| Compound | System | Method | Remark | Ga 1s XPS binding energy shift (initial-state approximation) referenced to the mean of all Ga sites in the defect-free film [eV] | Ga 1s binding energy shift without final-state effects, relative to the same atom in the absence of the defect [eV] |
|---|---|---|---|---|---|
| amorphous InGaZnO4 of low density (5.53 g/cm³) | Ga atom (neighbours O at 1.86, 1.94, 2.02 and 2.07 Å; H at 1.61 Å; nearest metal Ga at 2.76 Å; 1.61 Å from the defect) at interstitial H (charge -1; as H on metal; nearest metals Ga at 1.6 Å, Zn at 1.7 Å, Ga at 3.1 Å, Ga at 3.1 Å and Ga at 3.1 Å) | r²SCAN | not checked against measurements; a learned potential made the glass; usually not the lowest form at this charge; without the cell's charged background, about 0.2 eV higher per unit of positive charge; with the core hole its sign may differ | 0.11 | 0.24 |